Computed values

monoclinic Hf3Sn2S8 (C2/m) / r2SCAN meta-GGA / occupation n_5d per Hf atom 2.6 / occupation n_5s per Sn atom 1.9 / normalized first moment of the occupied Sn 5s projected density of states about the VBM -5.44 eV / occupation n_5p per Sn atom 1.5 / occupation n_3p per S atom 4.7 / normalized first moment of the occupied S 3p projected density of states about the VBM -3.00 eV
monoclinic Ti3IrGa2 (C2/c) / r2SCAN meta-GGA / occupation n_4p per Ga atom 2.5 / EF-referenced center of mass of the occupied Ga 4p partial DOS -3.35 eV
C9H14Cl3HgN (Ama2) / r²SCAN+rVV10 / occupation n_2p per N atom 2.6 / normalized first moment of the occupied N 2p projected density of states about the VBM -6.18 eV / occupation n_1s per H atom 0.7 / normalized first moment of the occupied H 1s projected density of states about the VBM -5.13 eV / occupation n_5d per Hg atom 10 / normalized first moment of the occupied Hg 5d projected density of states about the VBM -5.18 eV
orthorhombic La8ScIn2 (Immm) / r2SCAN meta-GGA / occupation n_5d per La atom 2.3 / EF-referenced center of mass of the occupied La 5d partial DOS -1.06 eV / occupation n_4f per La atom 0.1 / EF-referenced center of mass of the occupied La 4f partial DOS -0.70 eV / occupation n_3d per Sc atom 1.5 / EF-referenced center of mass of the occupied Sc 3d partial DOS -0.65 eV
monoclinic HfTeS4 (C2/m) / r²SCAN+rVV10 / occupation n_5d per Hf atom 2.6 / occupation n_5s per Te atom 2.0 / normalized first moment of the occupied Te 5s projected density of states about the VBM -11.54 eV / occupation n_5p per Te atom 2.9 / occupation n_3p per S atom 4.6 / normalized first moment of the occupied S 3p projected density of states about the VBM -2.97 eV
L21 PrCu2In / r2SCAN meta-GGA / occupation n_5p per In atom 2.5 / EF-referenced center of mass of the occupied In 5p partial DOS -2.17 eV
SrRhInSn (R3m) / r2SCAN meta-GGA / occupation n_5s per Sn atom 1.4 / EF-referenced center of mass of the occupied Sn 5s partial DOS -7.48 eV / occupation n_5p per Sn atom 2.9 / EF-referenced center of mass of the occupied Sn 5p partial DOS -2.67 eV
tetragonal NaLaSe4 (P4/nbm) / r²SCAN+rVV10 / occupation n_5d per La atom 1.9 / occupation n_4f per La atom 0.2 / normalized first moment of the occupied La 4f projected density of states about the VBM -1.79 eV / occupation n_4p per Se atom 4.4 / normalized first moment of the occupied Se 4p projected density of states about the VBM -2.88 eV
rhombohedral La3Mn2Sb3O14 (R-3m) / r²SCAN+U / occupation n_5s per Sb atom 0.7 / normalized first moment of the occupied Sb 5s projected density of states about the VBM -9.34 eV / occupation n_5p per Sb atom 1.1 / normalized first moment of the occupied Sb 5p projected density of states about the VBM -6.00 eV / occupation n_2p per O atom 5.0 / normalized first moment of the occupied O 2p projected density of states about the VBM -3.60 eV
tetragonal Dy2CdGe2 (P4/mbm) / r2SCAN meta-GGA / occupation n_5d per Dy atom 2.3 / EF-referenced center of mass of the occupied Dy 5d partial DOS -2.39 eV / occupation n_4d per Cd atom 9.9 / EF-referenced center of mass of the occupied Cd 4d partial DOS -9.21 eV / occupation n_4s per Ge atom 1.4 / EF-referenced center of mass of the occupied Ge 4s partial DOS -8.96 eV
cubic ordered V3Ge0.5Si0.5 (Pm-3) / r2SCAN meta-GGA / occupation n_3p per Si atom 3.2 / EF-referenced center of mass of the occupied Si 3p partial DOS -3.53 eV
tetragonal HfPt2Au (P4/mmm) / r2SCAN meta-GGA / occupation n_5d per Hf atom 2.9 / EF-referenced center of mass of the occupied Hf 5d partial DOS -3.65 eV / occupation n_5d per Pt atom 9.0 / EF-referenced center of mass of the occupied Pt 5d partial DOS -3.51 eV / occupation n_5d per Au atom 9.6 / EF-referenced center of mass of the occupied Au 5d partial DOS -4.80 eV
triclinic RbAg2TiF8 (P-1) / r2SCAN meta-GGA / occupation n_4p per Rb atom 6.0 / normalized first moment of the occupied Rb 4p projected density of states about the VBM -8.55 eV / occupation n_4d per Ag atom 9.6 / normalized first moment of the occupied Ag 4d projected density of states about the VBM -1.89 eV / occupation n_3d per Ti atom 1.7 / normalized first moment of the occupied Ti 3d projected density of states about the VBM -5.17 eV
monoclinic ordered Mg0.5Zn2.5Rh2 (C2/m) / r2SCAN meta-GGA / occupation n_4d per Rh atom 8.8 / EF-referenced center of mass of the occupied Rh 4d partial DOS -2.15 eV / occupation n_3d per Zn atom 10 / EF-referenced center of mass of the occupied Zn 3d partial DOS -7.16 eV
tetragonal CaPtP (I41md) / r2SCAN meta-GGA / occupation n_5d per Pt atom 9.1 / EF-referenced center of mass of the occupied Pt 5d partial DOS -3.79 eV / occupation n_3p per P atom 4.1 / EF-referenced center of mass of the occupied P 3p partial DOS -3.78 eV
monoclinic potassium ditellurite (K2Te2O5) (P21/c) / r2SCAN meta-GGA / occupation n_2p per O atom 5.0 / normalized first moment of the occupied O 2p projected density of states about the VBM -2.17 eV